- adsorbate-free Si(001)-(2×1), neutral C atom on Si's site, A = 2.36 nm² per surface cell: RPBE//r²SCAN+rVV10 (remark: r2SCAN+rVV10 missed its lab check) segregation energy from layer 9 to layer 2, negative if favorable -0.26 eV